First-principles data

| crystal | symmetry | system | method | remark | result | measured |
|---|---|---|---|---|---|---|
| HfMo2CrN4 | P3m1, #156 | - | SCAN | - | near-Fermi-level density of states (DOS, window half-width ≈ 0.2 eV) 0.486 states/eV per atom; maximum spin magnetic moment on a single atom 0.000 μ_B | - |
| B6As5Sb | Pm | - | r2SCAN | - | atomic volume 14.4 Å3/atom | - |
| Ge3SeTe2 | I4/mmm, #139 | - | GW (G0W0@HSE06) | - | strong-absorption onset (α = 10 μm⁻¹) 0.610 eV; R(589 nm) 74.99 %; refractive index at 589 nm 3.549; extinction coefficient κ (λ = 589 nm) 6.006; refractive index at 193 nm 1.324; extinction coefficient κ (λ = 193 nm) 1.211 | - |
| Mg5HgS4Te2 | P3m1, #156 | - | TASK | - | direction-averaged hole mass mh (harmonic mean) 0.572 mₑ | - |
| CaAg2PbSSe3 | P1, #1 | - | r2SCAN | - | calculated band-gap energy 0.00 eV | - |
| zircon-type LuVO4 | I41/amd | +0.5% uniaxial strain along [110] | HLE16 | - | calculated min. direct gap 2.853 eV | unstrained LuVO4 (I41/amd): band gap 3.8 eV (single crystal) |
| CuBC4N4 | P-43m, #215 | - | PET-MAD-S 1.6+D3(BJ) (machine-learned potential) | - | ΔHf 0.16 eV/atom | - |
| MnSe | P63/mmc, #194 | - | SOGGA | not the ground state | ΔHf -0.27 eV/atom | MnSe (α, Fm-3m): formation enthalpy -177.9 kJ/mol, or -0.9219 eV/atom (298 K) |